First-principles data

Crystal, Symmetry, System, Method, Remark, Result
Sc₂YLaO₆, "Cm, monoclinic", -, DFT (PBEsol), -, lattice parameter along the a axis 13.39 Å; unit-cell edge length b 3.464 Å; unit-cell parameter c 6.356 Å; density 5.271 g/cc; average nearest-neighbor distance ⟨dNN⟩ 2.094 Å; conventional-cell β 117.9 °
ordered WS₁.₇₅Te₀.₂₅, "Cm, monoclinic", -, PET-MAD-S 1.6+D3(BJ) (machine-learned potential), -, average volume per atom 19.1 Å³/atom
cobalt (Co), -, "(111) thin film, about 14 Å thick, with Ni for the outermost Co", LDA (VWN), -, density of states within about 0.2 eV of the Fermi energy 1.287 states/eV per atom; spin polarisation near the Fermi level -74.09 %; max. atomic spin moment ms 1.715 Bohr magnetons
Li2Sn5, P4/mbm, "(100) surface, 5.1 Å film", r2SCAN meta-GGA, doubtful: it includes the strain energy of another functional's geometry, γ_surf 0.46 J m⁻²